Calculated properties

GdSnN (No. 129), P = 0.5 GPa / HSEsol / calculated energy gap: 0.00 eV